DFT results

Q: What does r2SCAN meta-GGA give for Ru3PbO8 (C2/m)?
A: The theoretical band gap is 0.00 eV.

Q: What does GGA-PBE give for ZrSnBa2O6 (P4/mmm) (remark: doubtful: it includes the strain energy of another functional's geometry)?
A: The formation energy is -2.75 eV per atom.

Task: estimate the GGA-PBE result for ordered Mg0.5Zn0.5SnO3 (R3).
Answer: theoretical band gap 2.05 eV

Q: What does rigid-ion Morse (force field) give for SnGe3O8 (C2/m) (+0.5% uniaxial strain along [001])?
A: The energy relative to the unstrained cell is 0.221 meV/atom and the uniaxial stress, positive in tension is 1.451 GPa.

Task: estimate the GGA-PBEsol result for TiCr3O6 (R3) (+2% uniaxial strain along [1-100], other dimensions held) (remark: doubtful: the average over energy may be far from the value at the Fermi level itself, and can even change the other way).
Answer: density of states within about 0.2 eV of the Fermi level 0.387 states/eV per atom

Q: What does r2SCAN meta-GGA give for hcp Ru (P63/mmc)?
A: The bulk modulus is 341 GPa.
In experiments on Ru (P63/mmc), the bulk modulus is 320.8 GPa (298 K, isothermal).

Task: estimate the rev-vdW-DF2 result for GeZnSSe (P-6m2) (at 6 GPa).
Answer: lattice constant a 3.695 Å, lattice constant c 15.21 Å, density 4.599 g/cm³, mean distance to the nearest neighbour 2.377 Å, shortest distance from Zn to its first shell of neighbours 2.197 Å and longest distance from Zn to its first shell of neighbours 2.197 Å

Task: estimate the HSEsol result for a two-dimensional structure of aluminum tribromide (using the IrBr3 cell parameters).
Answer: theoretical smallest direct gap 5.325 eV